Task: estimate the optB88-vdW//rev-vdW-DF2 result for an adlayer of IrCp on Ir(211) (A = 1.82 nm²) (remark: not checked against measurements; a forced packing, past saturation).
Answer: mean formation energy per adsorbate (4.9 per nm², against Ir(s), CH4(g) and H2(g)) 5.28 eV

Task: estimate the optB88-vdW//rev-vdW-DF2 result for a layer of adsorbed Cl atoms on Ni/Si-terminated NiSi(010) (lattice parameters b < a < c) (A = 1.16 nm²) (remark: not checked against measurements).
Answer: mean formation energy per adsorbate (11.3 per nm², against Cl2(g)) -1.58 eV

Task: estimate the rev-vdW-DF2 result for an adlayer of atomic H on Si-terminated hexagonal MoSi2(10-11) (1.07 nm² cell) (remark: not checked against measurements).
Answer: mean formation energy per adsorbate (0.9 per nm², against H2(g)) -0.45 eV, mean formation energy per adsorbate (3.7 per nm², against H2(g)) -0.39 eV, mean formation energy per adsorbate (5.6 per nm², against H2(g)) -0.34 eV, mean formation energy per adsorbate (11.2 per nm², against H2(g)) -0.27 eV, mean formation energy per adsorbate (13.1 per nm², against H2(g)) -0.24 eV and mean formation energy per adsorbate (15.0 per nm², against H2(g)) -0.23 eV

Q: What does optB88-vdW//rev-vdW-DF2 give for SiH₃ adsorbed on Si-terminated tetragonal WSi₂(112) (A = 1.24 nm²) (remark: not checked against measurements)?
A: The mean formation energy per adsorbate (2.4 per nm², against SiH4(g) and H2(g)) is -0.82 eV, the mean formation energy per adsorbate (3.2 per nm², against SiH4(g) and H2(g)) is -0.81 eV, the mean formation energy per adsorbate (4.0 per nm², against SiH4(g) and H2(g)) is -0.78 eV, the mean formation energy per adsorbate (4.8 per nm², against SiH4(g) and H2(g)) is -0.75 eV, the mean formation energy per adsorbate (5.6 per nm², against SiH4(g) and H2(g)) is -0.65 eV and the mean formation energy per adsorbate (6.4 per nm², against SiH4(g) and H2(g)) is -0.55 eV.

Task: estimate the r2SCAN+rVV10//rev-vdW-DF2 result for CH₂CHCH₂ adlayer on the Ru(0001) surface (A = 1.02 nm²).
Answer: mean formation energy per adsorbate (1.0 per nm², against CH4(g) and H2(g)) 1.67 eV, mean formation energy per adsorbate (2.0 per nm², against CH4(g) and H2(g)) 1.79 eV, mean formation energy per adsorbate (2.9 per nm², against CH4(g) and H2(g)) 1.86 eV, mean formation energy per adsorbate (3.9 per nm², against CH4(g) and H2(g)) 1.90 eV, mean formation energy per adsorbate (4.9 per nm², against CH4(g) and H2(g)) 2.34 eV and mean formation energy per adsorbate (5.9 per nm², against CH4(g) and H2(g)) 2.74 eV

Q: What does optB88-vdW//rev-vdW-DF2 give for Co adatom layer on CoAl(110) terminated by both Al and Co atoms (A = 0.91 nm²) (remark: not checked against measurements; at best metastable in rev-vdW-DF2)?
A: The mean formation energy per adsorbate (19.7 per nm², against Co(s)) is 0.39 eV.

Q: What does optB88-vdW//rev-vdW-DF2 give for a layer of Br adatoms on Si-terminated ZrSi₂(021) (lattice parameters c < a < b) (A = 0.92 nm²) (remark: not checked against measurements)?
A: The mean formation energy per adsorbate (7.6 per nm², against Br2(g)) is -1.75 eV, the mean formation energy per adsorbate (8.7 per nm², against Br2(g)) is -1.66 eV and the mean formation energy per adsorbate (9.8 per nm², against Br2(g)) is -1.60 eV.

Q: What does RPBE//rev-vdW-DF2 give for a layer of adsorbed OH on aluminum-terminated Al₃Ti (110) (A = 1.4 nm²) (remark: not checked against measurements; the surface itself rearranges)?
A: The mean formation energy per adsorbate (10.7 per nm², against H2O(g) and H2(g)) is -1.00 eV, the mean formation energy per adsorbate (12.9 per nm², against H2O(g) and H2(g)) is -1.00 eV and the mean formation energy per adsorbate (15.0 per nm², against H2O(g) and H2(g)) is -0.91 eV.

Task: estimate the r2SCAN+rVV10//rev-vdW-DF2 result for a MeCp overlayer on Rh(111) (A = 1.57 nm²) (remark: not checked against measurements; a forced packing, past saturation; the slab's lower magnetic state isn't used).
Answer: mean formation energy per adsorbate (4.5 per nm², against CH4(g) and H2(g)) 6.32 eV

Q: What does r2SCAN+rVV10//rev-vdW-DF2 give for W(110) with an adlayer of Si atoms (A = 1.14 nm²) (remark: lies above a mixture of thinner and denser layers in rev-vdW-DF2)?
A: The mean formation energy per adsorbate (7.9 per nm², against SiH4(g) and H2(g)) is -1.22 eV.

Task: estimate the RPBE//rev-vdW-DF2 result for an adlayer of CN on Al/Ir-terminated IrAl(110) (1.02 nm² cell) (remark: not checked against measurements).
Answer: mean formation energy per adsorbate (7.8 per nm², against CH4(g), NH3(g) and H2(g)) 2.92 eV and mean formation energy per adsorbate (11.7 per nm², against CH4(g), NH3(g) and H2(g)) 3.55 eV

Task: estimate the optB88-vdW//rev-vdW-DF2 result for atomic I adlayer on Co/Si-terminated CoSi(100) (A = 1.17 nm²) (remark: not checked against measurements).
Answer: mean formation energy per adsorbate (6.0 per nm², against I2(g)) -1.43 eV, mean formation energy per adsorbate (6.8 per nm², against I2(g)) -1.28 eV and mean formation energy per adsorbate (8.5 per nm², against I2(g)) -1.04 eV

Q: What does r2SCAN+rVV10//rev-vdW-DF2 give for an adlayer of iPr-amd on Al-terminated θ-CuAl2(001) (1.83 nm² cell, iPr-amd: N,N'-diisopropylacetamidinate) (remark: not checked against measurements; the surface itself rearranges; at best metastable in rev-vdW-DF2; may be far too high, as forms that rebuild the surface were set aside)?
A: The mean formation energy per adsorbate (2.7 per nm², against CH4(g), NH3(g) and H2(g)) is 7.61 eV.

Q: What does r2SCAN+rVV10//rev-vdW-DF2 give for an adlayer of Me-amd on Ru/Si-terminated CsCl-type RuSi(110) (1.7 nm² cell, Me-amd: N,N'-dimethylacetamidinate) (remark: not checked against measurements; a forced packing, past saturation)?
A: The mean formation energy per adsorbate (4.1 per nm², against CH4(g), NH3(g) and H2(g)) is 4.44 eV and the mean formation energy per adsorbate (4.7 per nm², against CH4(g), NH3(g) and H2(g)) is 5.19 eV.

Task: estimate the rev-vdW-DF2 result for an atomic N overlayer on Si-terminated RhSi(011) in the MnP structure, with axes b < a < c (A = 1.58 nm²) (remark: not checked against measurements; the surface itself rearranges; at best metastable in rev-vdW-DF2).
Answer: mean formation energy per adsorbate (13.9 per nm², against N2(g)) 0.72 eV

Task: estimate the optB88-vdW//rev-vdW-DF2 result for an adlayer of CN on Si-terminated Mo5Si3(110) (1.01 nm² cell) (remark: not checked against measurements; the surface itself rearranges; at best metastable in rev-vdW-DF2; may be far too high, as forms that rebuild the surface were set aside).
Answer: mean formation energy per adsorbate (13.9 per nm², against CH4(g), NH3(g) and H2(g)) 2.95 eV and mean formation energy per adsorbate (14.9 per nm², against CH4(g), NH3(g) and H2(g)) 3.15 eV

Q: What does rev-vdW-DF2 give for an adlayer of atomic N on Si-terminated NiSi2(111) (1.15 nm² cell) (remark: not checked against measurements; the surface itself rearranges; may be far too high, as forms that rebuild the surface were set aside)?
A: The mean formation energy per adsorbate (9.5 per nm², against N2(g)) is -0.23 eV.

Task: estimate the RPBE//rev-vdW-DF2 result for an adlayer of EtCp on Si-terminated CoSi2(111) (A = 1.12 nm²) (remark: not checked against measurements; a forced packing, past saturation).
Answer: mean formation energy per adsorbate (5.4 per nm², against CH4(g) and H2(g)) 9.94 eV

Task: estimate the rev-vdW-DF2 result for an adlayer of atomic Cl on Si-terminated PtSi(011) (axes b < a < c) (1.58 nm² cell) (remark: not checked against measurements; the surface itself rearranges; lies above a mixture of thinner and denser layers in rev-vdW-DF2).
Answer: mean formation energy per adsorbate (8.9 per nm², against Cl2(g)) -1.78 eV

Task: estimate the r2SCAN+rVV10//rev-vdW-DF2 result for Mo(110) with an adlayer of Si atoms (A = 1.12 nm²).
Answer: mean formation energy per adsorbate (16.9 per nm², against SiH4(g) and H2(g)) -0.79 eV

Q: What does rev-vdW-DF2 give for the C49-TiSi₂(021) slab (bulk axes a < c < b) with a layer of N adatoms on its Si-terminated surface (A = 1.36 nm²) (remark: not checked against measurements)?
A: The mean formation energy per adsorbate (0.7 per nm², against N2(g)) is -1.35 eV, the mean formation energy per adsorbate (2.2 per nm², against N2(g)) is -1.35 eV, the mean formation energy per adsorbate (3.7 per nm², against N2(g)) is -1.32 eV and the mean formation energy per adsorbate (5.9 per nm², against N2(g)) is -1.16 eV.

Q: What does r2SCAN+rVV10//rev-vdW-DF2 give for an adlayer of dmap on Ni-terminated δ-Ni2Si(100) (axes b < a < c) (1.05 nm² cell, dmap: 1-dimethylamino-2-propoxide) (remark: not checked against measurements)?
A: The mean formation energy per adsorbate (1.0 per nm², against CH4(g), H2O(g), NH3(g) and H2(g)) is 2.81 eV, the mean formation energy per adsorbate (1.9 per nm², against CH4(g), H2O(g), NH3(g) and H2(g)) is 3.11 eV, the mean formation energy per adsorbate (2.9 per nm², against CH4(g), H2O(g), NH3(g) and H2(g)) is 3.43 eV and the mean formation energy per adsorbate (3.8 per nm², against CH4(g), H2O(g), NH3(g) and H2(g)) is 4.02 eV.

Task: estimate the RPBE//rev-vdW-DF2 result for an N,N'-dimethylacetamidinate adlayer on the (0001) surface of cobalt (1.33 nm² cell, Me-amd: N,N'-dimethylacetamidinate) (remark: not checked against measurements; a forced packing, past saturation).
Answer: mean formation energy per adsorbate (4.5 per nm², against CH4(g), NH3(g) and H2(g)) 7.27 eV

Task: estimate the r2SCAN+rVV10//rev-vdW-DF2 result for a layer of adsorbed SiH₃ on silicon-terminated TaSi₂ (10-12) (A = 1.53 nm²) (remark: not checked against measurements).
Answer: mean formation energy per adsorbate (0.7 per nm², against SiH4(g) and H2(g)) -1.05 eV, mean formation energy per adsorbate (2.6 per nm², against SiH4(g) and H2(g)) -1.02 eV, mean formation energy per adsorbate (3.9 per nm², against SiH4(g) and H2(g)) -0.98 eV and mean formation energy per adsorbate (5.2 per nm², against SiH4(g) and H2(g)) -0.89 eV

Q: What does rev-vdW-DF2 give for NH/IrSi(011), Si-terminated (axes b < a < c) (A = 1.57 nm²) (remark: not checked against measurements)?
A: The mean formation energy per adsorbate (0.6 per nm², against NH3(g) and H2(g)) is 0.50 eV.

Task: estimate the rev-vdW-DF2 result for Ni(111) with an adlayer of I atoms (A = 0.85 nm²) (remark: not checked against measurements).
Answer: mean formation energy per adsorbate (1.2 per nm², against I2(g)) -2.07 eV, mean formation energy per adsorbate (2.4 per nm², against I2(g)) -2.07 eV, mean formation energy per adsorbate (3.5 per nm², against I2(g)) -2.06 eV, mean formation energy per adsorbate (4.7 per nm², against I2(g)) -2.06 eV, mean formation energy per adsorbate (5.9 per nm², against I2(g)) -1.84 eV and mean formation energy per adsorbate (7.1 per nm², against I2(g)) -1.62 eV

Task: estimate the r2SCAN+rVV10//rev-vdW-DF2 result for C overlayer of adatoms on Al-terminated Al₃Ta(110) (A = 1.4 nm²) (remark: not checked against measurements).
Answer: mean formation energy per adsorbate (0.7 per nm², against CH4(g) and H2(g)) 2.85 eV

Task: estimate the RPBE//rev-vdW-DF2 result for an adlayer of atomic O on Al-terminated γ-TiAl(110) (1.37 nm² cell) (remark: not checked against measurements; the surface itself rearranges; may be far too high, as forms that rebuild the surface were set aside).
Answer: mean formation energy per adsorbate (19.0 per nm², against O2(g)) -4.09 eV

Q: What does optB88-vdW//rev-vdW-DF2 give for an adlayer of atomic N on Al-terminated RuAl(100) (1.07 nm² cell) (remark: not checked against measurements; lies above a mixture of thinner and denser layers in rev-vdW-DF2)?
A: The mean formation energy per adsorbate (3.7 per nm², against N2(g)) is -0.68 eV, the mean formation energy per adsorbate (5.6 per nm², against N2(g)) is -0.72 eV, the mean formation energy per adsorbate (7.4 per nm², against N2(g)) is -0.75 eV and the mean formation energy per adsorbate (9.3 per nm², against N2(g)) is -0.79 eV.

Q: What does RPBE//rev-vdW-DF2 give for a layer of adsorbed CN on silicon-terminated NbSi₂ (10-12) (A = 1.53 nm²) (remark: not checked against measurements; the surface itself rearranges)?
A: The mean formation energy per adsorbate (10.4 per nm², against CH4(g), NH3(g) and H2(g)) is 2.98 eV.

Q: What does optB88-vdW//rev-vdW-DF2 give for an adsorbed layer of chlorine atoms on the Si termination of TiSi(210) (lattice constants a > c > b) (A = 0.97 nm²) (remark: not checked against measurements)?
A: The mean formation energy per adsorbate (8.2 per nm², against Cl2(g)) is -2.04 eV and the mean formation energy per adsorbate (10.3 per nm², against Cl2(g)) is -1.79 eV.

Q: What does r2SCAN+rVV10//rev-vdW-DF2 give for CH adlayer on the Pt(111) surface (A = 1.29 nm²) (remark: lies above a mixture of thinner and denser layers in rev-vdW-DF2)?
A: The mean formation energy per adsorbate (13.2 per nm², against CH4(g) and H2(g)) is 1.52 eV.